First-principles data

According to HSE06 ΔSCF on r2SCAN+rVV10 geometries, a surface Hf atom (bonded to 6 O and H; 3.3 Å below the adsorbate-free surface's top heavy atom) beside intact adsorbed SiH3(NiPr2) on non-crystalline HfO₂ carrying 6.7 OH per nm² of surface (coverage 0.84 × 10¹⁴ cm⁻²) (remark: its lab check passed, but had no case like this; one small patch, and a learned potential made the glass; less sure for a transition metal in a compound) has a Hf 4f7/2 BE shift from the substrate signal of 0.23 eV.
According to DFT (r2SCAN), the vacancy–arsenic complex (V_C–As_Si) in 4H-SiC (space group P6₃mc) (ground-state configuration in each charge state) (remark: not checked against measurements) has a relaxation volume (charge state -1, electron reservoir at the VBM) of 1.4 Å^3, a relaxation volume (charge state -1, electron reservoir at the CBM) of 1.1 Å^3, a gradient of formation energy against tensile biaxial strain, (001) plane, charge -1, p-type limit (EF at VBM) of 52 meV/%, a minimum ∂E_form/∂ε over orientations, uniaxial tension along [100] with lateral relaxation, charge state -1, Fermi level at Ev of -92 meV/% and a maximum strain derivative of the defect formation energy over orientations, uniaxial tension along [100], charge state -1, Fermi level at the VBM of 134 meV/%.
According to r2SCAN+rVV10, the perovskite compound KNbO₃ ((001) layer biaxially strained by 0%, R3m space group, pseudocubic a axis no longer than b) (remark: not checked against measurements) has a mean polar off-centring of niobium along the a axis of 0.106 Å, a polar displacement parallel to b averaged over niobium sites of 0.106 Å and a polar displacement parallel to c averaged over niobium sites of 0.106 Å.
According to r2SCAN with semicore states, an O atom (bonded to 1 In and 3 Zn at 1.93 to 2.25 Å) in amorphous indium-zinc oxide (1:1 In:Zn) (non-defective cell, melt-quench realization 3) (remark: such values missed their lab check; a learned potential made the glass) has a ¹⁷O C_Q of 2.55 MHz.
According to DFT (r2SCAN), fluorine at a substitutional site in cubic diamond (C) (ground-state configuration in each charge state) has a relaxation volume (charge state -1, electron reservoir at the VBM) of 7.3 Å^3, a relaxation volume (charge state -1, electron reservoir at the CBM) of 6.5 Å^3, a gradient of formation energy against tensile biaxial strain, (001) plane, charge -1, p-type limit (EF at VBM) of -368 meV/%, a minimum ∂E_form/∂ε over orientations, uniaxial tension along [110] with lateral relaxation, charge state -1, Fermi level at Ev of -230 meV/% and a maximum strain derivative of the defect formation energy over orientations, uniaxial tension along [110], charge state -1, Fermi level at the VBM of -133 meV/%.
According to r2SCAN+rVV10, a 5-atom Ru cluster on bare TaC(100) (lowest heaped or upright form) has a minimum Ru-Ru interatomic distance in the cluster of 2.47 Å, a shortest interatomic distance to C in the surface of 1.95 Å, a Q_Bader of the cluster of -0.87 e, a cluster net spin magnetic moment from Hirshfeld analysis of 3.7 μ_B and a cluster/support interaction energy with the isolated cluster kept at its adsorbed geometry (positive for attraction) of 14.22 eV.
At the B2GP-PLYP-D3(BJ)//ωB97X-D3(BJ) level, Cl⁻ formation from gaseous BCl(PH₃) by electron-induced ion-pair dissociation, leaving B(PH₃)⁺ (remark: not checked against measurements; a ground state's spin is unsure; the neutral has a lower form) shows a thermochemical reaction threshold ΔE(0 K) of 8.05 eV.
According to scalar-relativistic CCSD(T), an isolated N⁰–Cd⁰ atom pair (lowest potential curve found, separated-atom asymptote set to zero) (remark: not checked against measurements) has an interatomic potential energy U(r) at r = 0.15 Å of 11003.5 eV, an interatomic potential energy U(r) at r = 0.2 Å of 6433.9 eV, an interatomic potential energy U(r) at r = 0.25 Å of 4009.5 eV, an interatomic potential energy U(r) at r = 0.3 Å of 2620.4 eV, an interatomic potential energy U(r) at r = 0.35 Å of 1795.9 eV and an interatomic potential energy U(r) at r = 0.4 Å of 1284.3 eV.
According to HISS, an O vacancy near the interface of amorphous HfO2 on amorphous In3GaZn2O8 (2.8 Å into the amorphous In3GaZn2O8 from interface 2, at a site bonded to 3 In + 1 Zn) (remark: one site in one model; a metastable level in HSE06; the glass itself may hold the carrier; a lower structure may be missing; the same calculation in HSE06 missed its lab check) has a (+2/+1) charge transition level above the a-In₃GaZn₂O₈ VBM of 2.89 eV.
At the hybrid DFT (HSE06) level, the polar Pca2₁ phase of ZrO₂ with 18.8 cat.% Ti (at zero stress, single quasirandom Zr₂₆Ti₆O₆₄ supercell without domain walls, tensor axes: 1 long axis, 3 along P (P = 0 in fluorite)) (remark: not checked against measurements; uncertain, as one strain is very soft; functionals disagree widely) shows a piezo coefficient d33 of -4.5 pm/V.
At the PBE0-D3(BJ)//ωB97X-D3(BJ) level, the gas-phase electron-impact dissociative ionization e + ZrBr₂ → ZrBr⁺ + Br + 2e (remark: not checked against measurements) shows a thermochemical reaction threshold ΔE(0 K) of 11.19 eV.
At the optB88-vdW//r2SCAN+rVV10 level, the reaction Mo(NtBu)2(NMe2)2 → Mo(NtBu)(NMe2)2* + NtBu* (Mo(NtBu)2(NMe2)2 = bis(tert-butylimido)bis(dimethylamido)molybdenum) at a full inhibitor layer of bis(dimethylamino)dimethylsilane (bound by SiMe2(NMe2)2 → SiC6H17N2* + ½ H2; 2.0 per nm²), less one molecule per cell, on Mo(110) (clean surface) (1.54 nm² supercell) (remark: not checked against measurements; the inhibitors move aside, over an unknown barrier) shows a final-state energy with products adsorbed, relative to reactants at infinite separation of -1.97 eV.
At the DFT (r2SCAN) level, iridium incorporated on the silicon sublattice in β-Si₃N₄ (spin state with total moment 1 μB for defect charge -2 and 0 μB for defect charge -3, metastable form of the defect at charge -2) (remark: the spin is unsure; such energies were too low in their lab check) shows a vertical emission energy for radiative capture of an electron by the defect in charge state -2 of 0.35 eV, a vertical excitation energy from the defect level to the CBM, initial charge state -3 of 2.80 eV, a vertical optical emission energy, defect to valence band, charge -3 before capture of 2.19 eV and a vertical optical ionization energy, hole to the valence band, initial charge state -2 of 4.64 eV.
According to binary-encounter-Bethe (BEB) theory on Hartree-Fock orbitals with an ωB97M-V threshold, gaseous Ag(MeCp) (name: (methylcyclopentadienyl)silver) (remark: not checked against measurements; Hartree-Fock's electronic state may differ from DFT's) has a rate coefficient for ionization by electron impact (Maxwell–Boltzmann distribution, k_BT_e = 2 eV) of 1.7e-15 m³/s, a rate coefficient for ionization by electron impact (Maxwell–Boltzmann distribution, k_BT_e = 3 eV) of 8.5e-15 m³/s, a rate coefficient for ionization by electron impact (Maxwell–Boltzmann distribution, k_BT_e = 5 eV) of 3.8e-14 m³/s and a rate coefficient for ionization by electron impact (Maxwell–Boltzmann distribution, k_BT_e = 10 eV) of 1.6e-13 m³/s.
At the transition-state theory on optB88-vdW//r2SCAN+rVV10 level, the reaction O-H* + Ru(EtCp)(dmpd) → O-Ru(EtCp)* + Hdmpd (Ru(EtCp)(dmpd) = (2,4-dimethylpentadienyl)(ethylcyclopentadienyl)ruthenium) at a full inhibitor layer of butylphosphonic acid (bound by BuPO3H2 + OH* → PC4H10O3* + H2O; 3.4 per nm²) on non-crystalline SiO₂ with 4.1 surface OH groups per square nanometer (supercell area 1.45 nm², p_gas = 10 Pa) (remark: not checked against measurements; from a constrained structure, not a true saddle; one patch of a glass that a learned potential made; the final products' energy is unknown; the slab has a lower form; with estimated vibrations) shows a log10 of the net turnover frequency in s⁻¹ at 150 °C, neglecting competing reactions of -29.3, a log10 of the net turnover frequency in s⁻¹ at 250 °C, neglecting competing reactions of -24.0 and a log10 of the net turnover frequency in s⁻¹ at 350 °C, neglecting competing reactions of -20.4.
According to ωB97M-V//ωB97X-D3(BJ), gaseous Ru(CO)3(py) (name: tricarbonyl(pyridine)ruthenium) has a C 2p character of the excess-electron orbital in the relaxed anion of 68 %, a N 2p character of the excess-electron orbital in the relaxed anion of 21 %, a share of the attached electron's orbital in the relaxed anion not accounted for by the isolated atoms' occupied shells of 5 % and a r_rms of the extra electron's orbital in the relaxed anion of 2.5 Å.
At the rev-vdW-DF2//r2SCAN+rVV10 level, the reaction Zr* + 4 F* + 4 Zn(C2H5)2(g) → Zr vacancy + Zr(C2H5)4(g) + 4 ZnF(C2H5)(g) at a top Zr atom (originally bonded to 6 F) on β-ZrF₄(100) slab (1.54 nm² surface cell) (remark: r2SCAN+rVV10 missed its lab check on which materials etch) shows an overall reaction energy per removed atom of 7.59 eV.
At the RPBE//rev-vdW-DF2 level, the surface reaction CH₃CH(ads) + O(ads) → CH₂CH(ads) + OH(ads) on Rh(211) (remark: not checked against measurements) shows a reaction energy E_rxn, non-interacting separate adsorbates of -0.23 eV.
At the DFT (r2SCAN) level, an unsupported (111) film with a thickness of 0.78 nm, made of RuAl (space group Pm3̄m) (9 atomic layers, Al-terminated on both sides, ordered H adlayer of 6.5 atoms/nm² on the top surface, T = 300 K, transport along [12̄1]) (remark: not checked against measurements) shows a G_ball/W of 5.79 G₀/nm, a ballistic conductance per unit area of 0.579 ×10¹⁵ S/m², a ballistic G/A as a fraction of the bulk value of 0.423, a fraction of bulk conductivity at the same constant scattering time of 0.265 and a G_bal/G_bal,clean along the same crystal direction of 1.16.
At the scalar-relativistic r2SCAN level, an isolated O⁰–Rb⁰ atom pair (lowest state identified, spin-unrestricted SCF) shows a mean-square total spin ⟨S²⟩ at a distance of 1 Å of 0.75, a mean-square total spin ⟨S²⟩ at a distance of 1.1 Å of 0.75, a mean-square total spin ⟨S²⟩ at a distance of 1.2 Å of 0.75, a mean-square total spin ⟨S²⟩ at a distance of 1.3 Å of 0.75, a mean-square total spin ⟨S²⟩ at a distance of 1.4 Å of 0.75 and a mean-square total spin ⟨S²⟩ at a distance of 1.5 Å of 0.75.
According to rev-vdW-DF2//r2SCAN+rVV10, the reaction OH(surface) + 1/2 F2(g) → F(surface) + 1/2 O2(g) + 1/2 H2(g) on rearranged model of amorphous InGaZnO₄ with OH termination in which fluorine replaces 1.7 OH groups per square nanometer (1.16 nm² surface cell) (remark: not checked against measurements; one patch of a glass that a learned potential made) has a coverage-averaged reaction energy, 0 → this coverage of -0.65 eV.
At the scalar-relativistic MP2 level, an isolated pair of neutral Al and Cr atoms (lowest electronic state found, relative to the separate atoms) (remark: not checked against measurements) shows an interatomic potential energy U(r) at r = 0.45 Å of 892.2 eV, an interatomic potential energy U(r) at r = 0.5 Å of 658.5 eV, an interatomic potential energy U(r) at r = 0.6 Å of 387.9 eV, an interatomic potential energy U(r) at r = 0.7 Å of 247.9 eV, an interatomic potential energy U(r) at r = 0.8 Å of 162.1 eV and an interatomic potential energy U(r) at r = 1 Å of 64.29 eV.
According to B2GP-PLYP-D3(BJ)//ωB97X-D3(BJ), e + SeH(C2H3) → SeH⁻ + C₂H₃ (dissociative attachment, gas phase) (remark: not checked against measurements) has a thermochemical reaction threshold ΔE(0 K) of 1.01 eV.
According to BEEF-vdW on rescaled rev-vdW-DF2 geometries, C substituting for one Mo atom at a depth of 1.5 Å in Si-terminated Mo₃Si(110) (off-site relaxation of C) (remark: the same calculation in rev-vdW-DF2 missed its lab check on pure metals) has a substitution energy of C for Mo (C referenced to gas-phase CH₄ minus 2 H₂, Mo to solid Mo) of 3.80 eV and a solute segregation energy (zero at the corresponding site 4.1 Å deep, negative where this site is more stable) of -0.47 eV.